Calculated properties

| formula | case | method | remark | highest harmonic wavenumber of H [cm-1] | Bader charge of H [e] |
|---|---|---|---|---|---|
| H_i in amorphous InGaZnO4 with a low mass density of 5.24 g/cm³ | -1 charge state, H–Zn bond lengths 1.69 Å and 1.81 Å, shortest H···O distance 2.65 Å | r²SCAN | a learned potential made the glass; this method's wavenumbers just missed their lab check | 1424 | -0.44 |
| H_O (one H on an O site) in amorphous In-Ga-Zn oxide with In:Ga:Zn = 2:1:1 | charge +1, H coordinated by In at 1.92 Å and Zn at 1.92 Å, nearest-neighbour O of H at 2.45 Å | r²SCAN | a learned potential made the glass; this method's wavenumbers just missed their lab check | 1333 | -0.50 |